Computed values

At the DFT (r2SCAN) level, Sc₈CoCu₂ (space group P-1, No. 2) shows a nearest-neighbour Sc–Co distance of 2.53 Å and a nearest-neighbour Sc–Cu distance of 2.58 Å.